According to PBE0-D3(BJ), the gas-phase reaction RuCp2 → Ru(cyclo[CCHCHCHCH])Cp + H (remark: not checked against measurements) has a ΔH_298K of reaction of 468.1 kJ mol⁻¹ and an entropy of reaction at 298 K and 1 bar of 145 J/(mol K). According to CCSD(T)//ωB97X-D3(BJ), the gas-phase abstraction pathway from ZrCl₄ + SiH₃ to ZrCl₃ + SiH₃Cl (remark: the same calculation in ωB97M-V missed its lab check on transition metals' reaction enthalpies) has a 298 K reaction enthalpy of 24.0 kJ mol⁻¹. According to ωB97M(2)//PBE0-D3(BJ), the gas-phase reaction AsH2(NH2) → AsH + NH3 (remark: not checked against measurements) has a ΔH_298K for the reaction of 116.1 kJ mol⁻¹. According to r2SCAN-D4//PBE0-D3(BJ), the gas-phase reaction GeMe3(nBu) → GeHMe3 + C4H8 (C4H8: 1-butene) (remark: not checked against measurements) has a ΔH_298K for the reaction of 108.0 kJ mol⁻¹.